Calculated properties

Crystal	Symmetry	Method	Result
triclinic Zn4NiO5	P1	r²SCAN+U	density 5.64 g/cm³; energy above competing phases 81 meV/atom
monoclinic Al9Sb7Te3	Cm	r²SCAN+rVV10	density 4.13 g/cm³; energy above competing phases 21 meV/atom; cohesive energy 3.49 eV/atom